| Formula | Case | Functional | net adsorbate charge (Bader partitioning of the electron density) [e] | Change in surface work function after adsorption [eV] | Highest unscaled harmonic adsorbate frequency ω$_{max}$ [1/cm] |
|---|---|---|---|---|---|
| SiH adsorbed on Ru(0001) precovered with 11.8 O per nm² | 1.02 nm² cell | rev-vdW-DF2 | 0.78 | -0.53 | 2152 |